Calculated properties

DFT (r2SCAN) predicts that Be2Li2Pd3 [I4/mmm, tetragonal] has a shear modulus of 46 GPa and a Young's modulus of 112 GPa.
DFT (r2SCAN) gives Ta2FeCo3Al2 [Pn-3m] a shear modulus of 122 GPa and a Young's modulus of 305 GPa.
r2SCAN+rVV10 predicts that Ca3Li4N6Si2 [C2/m, monoclinic] has a shear modulus of 87 GPa and a Young's modulus of 204 GPa.
DFT (r2SCAN) predicts that ScTaFe2 [Fm-3m] has a shear modulus of 83 GPa and a Young's modulus of 200 GPa.
r2SCAN+rVV10 gives BaLa2O2N [P-3m1] a shear modulus of 59 GPa and a Young's modulus of 152 GPa.
r2SCAN+rVV10 predicts that Hf2N2Te [P-3m1, trigonal] has a shear modulus of 80 GPa and a Young's modulus of 206 GPa.
DFT (r2SCAN) gives N5NaTi2W2 [R-3m, rhombohedral] a shear modulus of 156 GPa and a Young's modulus of 385 GPa.
r2SCAN+U predicts that Ca33Mn4O38Sn [R3, rhombohedral] has a shear modulus of 75 GPa and a Young's modulus of 185 GPa.